First-principles data

The band of the skeletal bend at W bonded to five F and three Ru (mixed with the Ru-F stretch of F bonded to Ru and W; the higher in wavenumber of 2 such; one mode per cell) at the reacting site before the step WF5* → WF4* + F* (earlier: WF6 dissociates at its bond to F) on clean Ru(0001) surface (1.0 nm² cell) was studied in r²SCAN+rVV10 (remark: not checked against measurements), where its infrared intensity (per cell, field normal to the surface) equals 0.0 km/mol.
Antimony at the selenium position (Sb_Se) in ZnMgSe2 (P-4m2, #115) (an ordered alloy) was studied in r²SCAN+rVV10 with HSE06 band edges (remark: a charge may not be stable; the host's gap may be too narrow; this method missed its lab check), where its transition level above valence band (+2/+1) equals 0.33 eV and its transition level below conduction band (+2/+1) equals 2.61 eV.
Within B3LYP-D4/C-PCM with no outer waters, [Mn(H3SiO4)(H2O)5]²⁺(aq) (octahedral, quintet, ligand bound by 1 O, protonated at O ×3; ligand, in any protonation state: silicate) is found to have a O-H bond length of the most positive H of 0.975 Å, a zero-point energy of 454.0 kJ/mol and a coordination number of Mn of 6.
The beryllium-boron pair (Be_Si–B_C) in 4H-SiC (4H polytype, charge 0, spin 1/2, on the hexagonal site of Si and the quasi-cubic site of C, about Cs symmetry, nucleus: C with 4 Si at 1.89 to 1.90 Å, 2.95 Å from the atom with the most spin, mean of 2 alike) was studied in r²SCAN on HSE06 geometries (remark: this charge is never the stable one; probably depends on the cell's size; in a test radical the isotropic part was over 25% off the all-electron value), where its isotropic ¹³C hyperfine coupling a equals 5.86 MHz and its axial ¹³C hyperfine coupling b (A∥ = a + 2b) equals 3.31 MHz.
Within r²SCAN+rVV10, a C atom (bonded to 3 H and N; one of 8 alike) of intact adsorbed Zr(NMe2)4 on NH2/H-terminated Si(100)-(2×1) (one of each per dimer, all NH2 on the same side of the dimer row) (coverage 0.85 per nm²) is found to have a bond length C-H of 1.10 Å, a bond length C-N of 1.45 Å and a height above the adsorbate-free surface's top heavy atom of 5.2 Å.
Within LAK on r²SCAN geometries, an O atom (bonded to 4 In at 2.16 to 2.23 Å) (the lower in coupling of 2 such) in In2O3 (amorphous) (defect-free, quenched sample 7) (remark: such values missed their lab check; a learned potential made the glass) is found to have a quadrupole coupling C_Q of ¹⁷O of 1.60 MHz.
Within r²SCAN+rVV10, Sr-substituted Pbca HfO2 (3.12% of cation sites) carrying both compensating (1.56%) and uncompensated (1.56%) vacancies on the O sublattice (stress-free, one quasi-random Hf31SrO62 cell) (remark: not checked against measurements) is found to have an energy relative to the polar Pca21 phase of -18.0 meV per formula unit.
Within hybrid DFT (HSE06), Rh on Ti's site in rutile TiO2 (P42/mnm) (net spin 3 μB at charge +2 and 2 μB at charge +1) (remark: depends on the cell's size) is found to have a mass-weighted displacement ΔQ between the charge states (+2/+1) of 4.07 amu^½ Å and a largest displacement of an atom between the charge states (+2/+1) of 0.18 Å.